First-principles data

r²SCAN gives Mg substituting for Zr (6-fold site) in Zr3AlC2 MAX phase (P63/mmc) (1 in 24) a substitution energy of 3.48 eV.